First-principles data

With SevenNet-0 (machine-learned potential), we obtain for monoclinic VTa8N9 (space group Cc, monoclinic) (pair arrangement: intermediate) (remark: doubtful: the cell, or its vacuum, may be too small for this result) an E(pair) − E(isolated defects) of -0.036 eV.

With vdW-DF2, we obtain for triclinic Nb9Te16Se2 (space group P1, triclinic) (near pair) (remark: doubtful: it includes the strain energy of another functional's geometry) an E(pair) − E(isolated defects) of -0.037 eV.

With DFT-PBEsol, we obtain for Mg7Sc7P2Se12 (space group P1) (far pair) (remark: doubtful: the reference from which the result counts may be unsound) an E(pair) − E(isolated defects) of 0.039 eV.

Calculations on monoclinic Ga8Al4As2BiSb9 (space group Cm, monoclinic) (large pair separation) with PET-OMat-S (machine-learned potential) yield an E(pair) − E(isolated defects) of -0.106 eV.

Calculations on rhombohedral CuTa8N9 (space group R3m, rhombohedral) (near pair) with HISS (remark: doubtful: it includes the strain energy of another functional's geometry) yield an E(pair) − E(isolated defects) of -1.331 eV.

With vdW-DF2, we obtain for monoclinic Ir6Ti6Zr5Y (space group Cm, monoclinic) (pair arrangement: intermediate) (remark: doubtful: it includes the strain energy of another functional's geometry) an E(pair) − E(isolated defects) of -0.024 eV.

With DFT-PBEsol, we obtain for GaPb5STe5 (space group P1) (close pair) (remark: doubtful: the reference from which the result counts may be unsound) an E(pair) − E(isolated defects) of -0.130 eV.

With hybrid DFT (HSE06), we obtain for rhombohedral Al7Cd2GeAs8S2 (space group R3m, rhombohedral) (pair arrangement: intermediate) (remark: doubtful: it includes the strain energy of another functional's geometry) an E(pair) − E(isolated defects) of 0.052 eV.

With SevenNet-l3i5 (machine-learned potential), we obtain for trigonal Al6Ga12O2N13As3 (space group P31m, trigonal) (pair arrangement: intermediate) (remark: doubtful: the cells may differ in a second way, such as a distortion that only some of them made, so their differences needn't come from the stated change) an E(pair) − E(isolated defects) of -0.268 eV.

With r2SCAN+D3(BJ), we obtain for Ta4BiS7 (space group R-3m) (far pair) (remark: doubtful) an E(pair) − E(isolated defects) of -0.116 eV.

With PBEsol+D3, we obtain for triclinic Zn3Hg12Cd6Te19I2 (space group P1, triclinic) (large pair separation) (remark: doubtful: it includes the strain energy of another functional's geometry) an E(pair) − E(isolated defects) of 0.153 eV.

With GFN1-xTB (tight binding), we obtain for rhombohedral PbTi8O9 (space group R3m, rhombohedral) (pair arrangement: intermediate) (remark: doubtful: it includes the strain energy of another functional's geometry) an E(pair) − E(isolated defects) of -0.420 eV.

With DFT (r2SCAN), we obtain for monoclinic Zn12Hg3S3As2Se10 (space group Cm, monoclinic) (large pair separation) (remark: doubtful: the reference from which the result counts may be unsound) an E(pair) − E(isolated defects) of -0.298 eV.

With DFT-PBEsol, we obtain for a 2D sheet of In4S5Br (pair arrangement: intermediate) (remark: doubtful: the reference from which the result counts may be unsound) an E(pair) − E(isolated defects) of 0.009 eV.

Calculations on monoclinic CdZn8Se9 (space group Cm, monoclinic) (pair arrangement: intermediate) with r2SCAN+rVV10 yield an E(pair) − E(isolated defects) of -0.058 eV.

With DFT (LDA), we obtain for Cu10In5B5Se18Br2 (space group P1) (middle pair) (remark: doubtful: it includes the strain energy of another functional's geometry) an E(pair) − E(isolated defects) of -0.714 eV.

With DFT-PBEsol, we obtain for triclinic MoTi8Si3C3 (space group P1, triclinic) (near pair) (remark: doubtful: the reference from which the result counts may be unsound) an E(pair) − E(isolated defects) of -0.020 eV.

Calculations on orthorhombic Mg8PSe7 (space group Imma, orthorhombic) (pair arrangement: intermediate) with CHGNet 0.3.0 (machine-learned potential) yield an E(pair) − E(isolated defects) of 0.057 eV.

Calculations on monoclinic CaK8Se9 (space group Cm, monoclinic) (pair arrangement: intermediate) with DFT (r2SCAN) (remark: doubtful) yield an E(pair) − E(isolated defects) of -0.497 eV.

Calculations on monoclinic Al6GaZn5Hf4 (space group Cm, monoclinic) (large pair separation) with DFT-PBEsol (remark: doubtful) yield an E(pair) − E(isolated defects) of 0.028 eV.

With r2SCAN+rVV10, we obtain for Y4IrSi7 (space group Cmcm) (far pair) (remark: doubtful: it includes the strain energy of another functional's geometry) an E(pair) − E(isolated defects) of 0.802 eV.

Calculations on monoclinic Zn7AlSc2Ca2 (space group Pm, monoclinic) (large pair separation) with DFT-PBEsol (remark: doubtful) yield an E(pair) − E(isolated defects) of 0.024 eV.

With r2SCAN+rVV10, we obtain for monoclinic AuSi7C8 (space group Cm, monoclinic) (near pair) (remark: doubtful: it includes the strain energy of another functional's geometry) an E(pair) − E(isolated defects) of -1.084 eV.

With DFT (LDA), we obtain for trigonal BiGa8Se7 (space group P-3m1, trigonal) (pair arrangement: intermediate) (remark: doubtful: it includes the strain energy of another functional's geometry) an E(pair) − E(isolated defects) of -0.152 eV.

With DFT-PBEsol, we obtain for orthorhombic Nb24Te7Br (space group Cmmm, orthorhombic) (large pair separation) (remark: doubtful) an E(pair) − E(isolated defects) of 0.071 eV.

Calculations on monoclinic Ag9Cu2Ti16 (space group C2/m, monoclinic) (large pair separation) with hybrid DFT (HSE06) (remark: doubtful: it includes the strain energy of another functional's geometry) yield an E(pair) − E(isolated defects) of 0.164 eV.

With HISS, we obtain for orthorhombic Ni7MnMg4 (space group C2221, orthorhombic) (pair arrangement: intermediate) (remark: doubtful: it includes the strain energy of another functional's geometry) an E(pair) − E(isolated defects) of 3.769 eV.

Calculations on orthorhombic ZnNb6BaO9 (space group I212121, orthorhombic) (large pair separation) with PET-OMAD-S (machine-learned potential) yield an E(pair) − E(isolated defects) of 0.085 eV.

With hybrid DFT (HSE06), we obtain for triclinic Ir8SiO15 (space group P1, triclinic) (large pair separation) (remark: doubtful: it includes the strain energy of another functional's geometry) an E(pair) − E(isolated defects) of -0.453 eV.

Calculations on orthorhombic GaAl5Ni4Pt2 (space group Imm2, orthorhombic) (pair arrangement: intermediate) with PET-MAD-S 1.6 (machine-learned potential) yield an E(pair) − E(isolated defects) of 0.159 eV.

With DFT (LDA), we obtain for Cd9Se3Te5S (space group P31m) (close pair) (remark: doubtful: it includes the strain energy of another functional's geometry) an E(pair) − E(isolated defects) of 0.113 eV.

Calculations on Ru4BeSn7 (space group Cm) (middle pair) with DFT (r2SCAN) (remark: doubtful) yield an E(pair) − E(isolated defects) of -0.357 eV.